- SrGeTa2O8 (C2/m, monoclinic): DFT-r2SCAN static dielectric constant 9.2
- MgScNO (P4/mmm, tetragonal): DFT (LDA) V/N 10.1 A^3/atom
- ordered Sn0.5Si2.5Pb (Cm, monoclinic): DFT-r2SCAN crystal density 5.319 g/cm3, mean nearest-neighbor separation 2.465 Å, lattice parameter a 13.96 Å, cell parameter along the b axis 4.189 Å, unit cell dimension c 7.289 Å, β (conventional cell) 99.34 degrees
- strontium lanthanum bismuth sulfide (SrLaBiS) (R3m, rhombohedral): SevenNet-0 (machine-learned potential) (remark: without LO-TO splitting) highest Γ-point phonon frequency 156 cm-1